InP0.6875Sb0.3125/CdSe on GaSb(110) by HSE06 + SOC (remark: this method failed a lab check: barrier for electrons) -> conduction band step from the first layer to the second layer -0.116 eV
interface of Ge with In$_{0.4375}$Al$_{0.5625}$P$_{0.875}$Sb$_{0.125}$, pseudomorphic on GaAs(110) by HSE06 + SOC (remark: this method failed a lab check: barrier for electrons) -> conduction band step from the first layer to the second layer 0.053 eV
interface of In$_{0.0625}$Al$_{0.5}$Ga$_{0.4375}$As with In$_{0.4375}$Al$_{0.5625}$P, pseudomorphic on GaAs(110) by HSE06 + SOC -> conduction band step from the first layer to the second layer -0.180 eV
interface of In$_{0.1875}$Al$_{0.625}$Ga$_{0.1875}$N with GaN, pseudomorphic on GaN(0001) by HSE06 + SOC (remark: the electron barrier from the first layer into the second missed its lab check) -> conduction band step from the first layer to the second layer -0.095 eV
interface of CdSe with InP$_{0.6875}$Sb$_{0.3125}$, pseudomorphic on InAs$_{0.9375}$Sb$_{0.0625}$(110) by HSE06 + SOC (remark: this method failed a lab check: barrier for electrons) -> conduction band step from the first layer to the second layer 0.104 eV
interface of In$_{0.875}$Al$_{0.125}$P$_{0.3125}$Sb$_{0.6875}$ with Zn$_{0.8125}$Cd$_{0.1875}$Te, pseudomorphic on CdSe$_{0.5}$Te$_{0.5}$(110) by HSE06 + SOC (remark: this method failed a lab check: barrier for electrons) -> conduction band step from the first layer to the second layer 0.717 eV
interface of InP$_{0.5}$Sb$_{0.5}$ with AlSb, pseudomorphic on InP$_{0.5}$Sb$_{0.5}$(001) by HSE06 + SOC -> conduction band step from the first layer to the second layer 0.970 eV, valence band step from the second layer to the first layer 0.068 eV, calculated energy gap of the first layer 0.432 eV
In0.375Al0.5625Ga0.0625P/GaAs on Al0.3125Ga0.6875As(001) by HSE06 + SOC -> conduction band step from the first layer to the second layer -0.122 eV
interface of GaAs with Al$_{0.125}$Ga$_{0.875}$P$_{0.75}$Sb$_{0.25}$, pseudomorphic on GaAs(001) by HSE06 + SOC (remark: the electron barrier from the first layer into the second and hole barrier from the first layer into the second missed their lab checks) -> conduction band step from the first layer to the second layer 0.272 eV
interface of In$_{0.25}$Al$_{0.4375}$Ga$_{0.3125}$N with In$_{0.125}$Al$_{0.3125}$Ga$_{0.5625}$N, pseudomorphic on GaN(10−10) by HSE06 + SOC -> conduction band step from the first layer to the second layer 0.214 eV, calculated energy gap of the first layer 3.100 eV
interface of GaAs with GaP$_{0.625}$Sb$_{0.375}$, pseudomorphic on GaAs(110) by HSE06 + SOC -> conduction band step from the first layer to the second layer 0.317 eV, calculated energy gap of the second layer 1.362 eV
AlAs0.6875Sb0.3125/GaP0.3125Sb0.6875 on AlAs0.5625Sb0.4375(001) by HSE06 + SOC -> conduction band step from the first layer to the second layer -0.005 eV, calculated energy gap of the second layer 0.928 eV